Computed values

According to B2GP-PLYP-D3(BJ)//ωB97X-D3(BJ), the gas-phase dissociation MoO2Cl2(NMe3) → MoOCl2(NMe3) + O (remark: not checked against measurements; a ground state's spin is unsure) has a 0 K bond dissociation energy of 5.96 eV.
According to HSE06-D3(BJ)//r2SCAN+rVV10, the reaction O-H* + Hf(NMe2)4 → O-Hf(NMe2)3* + HNMe2 (Hf(NMe2)4 = tetrakis(dimethylamido)hafnium) at a full inhibitor layer of aniline (bound by aniline + OH* → C6H6N* + H2O; 4.3 per nm²), less one molecule per cell, on amorphous InGaZnO$_4$ with 6.9 OH/nm² (1.16 nm² cell) (remark: not checked against measurements; one patch of a glass that a learned potential made; the slab has a lower form) has a TS energy relative to separated reactants of 0.15 eV, a transition-state energy relative to the adsorbed state of 1.13 eV, an inhibitor-induced shift in transition-state energy (inhibited minus uninhibited surface, each at its best site) of 2.12 eV, a final-state energy with products adsorbed, relative to reactants at infinite separation of -0.56 eV and an energy of the separated products relative to the separated reactants of -0.76 eV.
According to r2SCAN+rVV10, an inhibitor layer of methanethiol (bound by MeSH → CH3S* + ½ H2) on bare TiN(100) (1.78 nm² cell) (remark: this method missed its lab check on layers' densities and losses; its electronic state is in doubt) has a saturation density of molecules, until sites are exhausted or further molecules bind over 0.9 eV more weakly than the first of 6.2 molecules per nm².
According to LAK with a full core hole on r2SCAN geometries, an O atom (neighbours Ga at 1.84 Å (which has 4 O), Ga at 1.84 Å (4 O), Ga at 2.00 Å (5 O)) in a-Ga$_2$O$_3$ (defect-free, quenched sample 4, 1 eV broadening, energy scale calibrated to ZnO's measured peak) (remark: such values missed their lab check; a learned potential made the glass) has an oxygen K-edge photoabsorption onset (defined by σ reaching 0.25 Mb) of 532.74 eV, an absorption-weighted mean photon energy ⟨E⟩ at the O K edge from 528 to 548 eV of 538.87 eV, an O K-edge XANES peak energy (peak 1 of 3) of 534.3 eV, an energy of the 2nd of 3 peaks in the O K-edge XANES of 536.0 eV and an energy position of peak 3 of 3 in the O K-edge absorption spectrum of 539.3 eV.
According to DFT-PBEsol, an As interstitial in diamond cubic silicon (charge +1) (remark: from a small supercell, whose images affect the defect strongly) has a nearest-neighbor As–Si distance of 2.38 Å, a radial force constant of the shortest As–Si pair of 7.0 eV/Å², a 2nd to 4th shortest As–Si interatomic distance of 2.49 Å, an As–Si stretching force constant for the 2nd to 4th nearest Si atoms of 4.3 eV/Å², a separation between arsenic and its 5th closest neighboring silicon atom of 2.91 Å and a bond-stretching force constant k between As and its 5th closest Si atom of 1.1 eV/Å².
At the detailed balance with unit sticking on optB88-vdW//rev-vdW-DF2 level, the N$_2$O adsorbate on W(110) (remark: the same calculation in rev-vdW-DF2 missed its lab check on binding energies; some starts fell apart, so it may be short-lived) shows a log10 of the desorption rate constant in s⁻¹ at 200 °C of 8.0, a log10 of the desorption rate constant in s⁻¹ at 300 °C of 9.2 and a log10 of the desorption rate constant in s⁻¹ at 400 °C of 10.0.
At the scalar-relativistic LDA level, an isolated pair of neutral Ne and S atoms (lowest electronic state found, relative to the separate atoms) (remark: not checked against measurements) shows an interaction potential at an internuclear distance of 2.4 Å of 0.091 eV, an interaction potential at an internuclear distance of 2.6 Å of -0.001 eV and an interaction potential at an internuclear distance of 2.8 Å of -0.031 eV.
At the ωB97M-V//ωB97X-D3(BJ) level, the gas-phase electron-impact dissociative ionization RhF(NH$_2$) + e⁻ → NH$_2$⁺ + RhF + 2e⁻ (remark: not checked against measurements; a ground state's spin is unsure) shows a thermochemical threshold at 0 K of 13.79 eV.
According to transition-state theory on r2SCAN+rVV10, tetrakis(dimethylamido)hafnium adsorbed on a full inhibitor layer of butanal (bound by butanal → C4H7O* + ½ H2; 3.8 per nm²) on clean ruthenium (0001) surface (1.57 nm² cell) (remark: not checked against measurements; with estimated vibrations) has an E$_a$(molecular desorption, 250 °C) in the Arrhenius rate law of 0.65 eV, a log10(A$_{des}$ / s⁻¹) for molecular desorption at 250 °C of 19.1, a log10 k$_{des}$ (k$_{des}$ in s⁻¹) for desorption of the intact molecule at 150 °C of 11.3 and a log10 k$_{des}$ (k$_{des}$ in s⁻¹) for desorption of the intact molecule at 250 °C of 12.8.
According to ωB97X-D3(BJ), the gas-phase protolysis Rh(Me-amd)(CO)2 + HCl → RhCl(CO)2 + HMe-amd (HMe-amd: N,N'-dimethylacetamidine, Me-amd: N,N'-dimethylacetamidinate) has a r(Rh–N) of the reacting bond in the first reactant of 2.07 Å, a Mayer bond order (MBO) of the reactive Rh–N bond in the first reactant of 0.93, a Hirshfeld charge of Rh in the first reactant of 0.22 e, a bond distance d(H–Cl) (reactant 2, reacting bond) of 1.28 Å and a MBO of the reacting H–Cl bond in reactant 2 of 0.99.
At the HISS level, V_O–H complex near the a-Al$_2$O$_3$/a-InGaZn$_4$O$_7$ interface (1.0 Å into the amorphous InGaZn4O7 from interface 1) (remark: one site in one model; a lower structure may be missing; the passivant doesn't stay bonded at the defect; includes a wider rearrangement of the stack; its depth differs with its charge; not checked against measurements) shows an energy released on binding a free H atom, with the Fermi level at the valence-band maximum of amorphous InGaZn$_4$O$_7$ of 5.25 eV and an energy gain on capture of a free H atom (positive if bound), Fermi level at the centre of the a-InGaZn$_4$O$_7$ gap of 3.55 eV.
According to B3LYP-D4/C-PCM, the first intermediate in the aqueous cleavage of the Si-O bond of Si(OSiH3)2F-OSiH3 (a cluster model of SiO2) by water (helped by NH3) (3 further explicit waters, etchant at 1 mol/L, associative path; at this point: adduct) has a Si–O distance to the leaving group of 1.765 Å.
At the rev-vdW-DF2 level, breakdown of Ni(CO)$_4$ already adsorbed on Ni/Si-terminated NiSi(111) into Ni(CO)$_3$* and CO* shows a length of the breaking Ni-C bond in the transition state of 2.79 Å, a magnitude of the imaginary vibrational wavenumber at the saddle point, slab kept rigid of 86 1/cm, a net adsorbate charge at the transition state from Bader analysis of -2.44 e and a zero-point energy correction to the forward activation energy of -0.03 eV.
At the r2SCAN-D4//ωB97X-D3(BJ) level, gaseous GaBr3(CO) (name: tribromo(carbonyl)gallium) (remark: not checked against measurements) shows an IP_vert of 9.87 eV, an ionization energy (adiabatic) of 9.77 eV, a vertical electron affinity EA_v of 0.63 eV, an EA (adiabatic) of 2.19 eV and a vertical detachment energy (VDE) of the anion of 3.14 eV.
At the PBE0-D3(BJ) level, gaseous Fe(hfac)2 (hfac: hexafluoroacetylacetonato) shows a relative energy of the triplet spin state with respect to the quintet of 75.0 kJ/mol.
According to r2SCAN+rVV10, the etch step (*Ge)(*GeH)2GeH + HF(g) → (*Ge)(*GeH)2GeF + H2(g) (HF replacing H) on H-terminated Ge(110) (one H per surface Ge atom) (1.36 nm² cell) (remark: not checked against measurements) has a reactant adsorption energy (negative if bound) of -0.15 eV, an energy of the separated products relative to the separated reactants of -0.42 eV, a relative energy of the adsorbed product state (separated reactants = 0) of -0.46 eV and an E$_{des}$ of the gaseous product of 0.05 eV.